DFT results

Compound & Symmetry & Functional & Remark & avg. NN distance at the Cd site (6 neighbors) [Å] \\
\hline
monoclinic Cd$_{3}$Ge$_{3}$S$_{2}$Se$_{2}$Te$_{2}$ & Cm & PBEsol & - & 2.844 \\
monoclinic CdP$_{4}$ & P2$_{1}$/c & r2SCAN & - & 2.788 \\
monoclinic Sn$_{2}$CdTe$_{2}$Se & C2 & r2SCAN & - & 3.035 \\
cubic CdRb$_{2}$F$_{6}$ & Fm$\bar{3}$m & r2SCAN & doubtful & 2.045 \\
monoclinic CdCu$_{2}$SiO$_{4}$ & C2/m & r2SCAN & - & 2.280 \\
Cd2STe & Cm & PBEsol & - & 2.903 \\
monoclinic W$_{4}$Zn$_{3}$CdO$_{16}$ & P2 & r2SCAN & - & 2.233 \\
monoclinic Cd$_{4}$SSe$_{2}$Te & C2/m & r2SCAN & - & 2.875 \\
monoclinic Cd$_{2}$Sr$_{2}$BaO$_{5}$ & C2/m & r2SCAN & - & 2.456 \\
monoclinic NiCd$_{5}$O$_{6}$ & C2/m & r2SCAN & - & 2.344 \\